tetragonal BaLa2Ag (P4mm, tetragonal) by r2SCAN → resistivity times mean free path along worst axis 30.9 ×10⁻¹⁶ Ω m², spin polarisation of current 1 %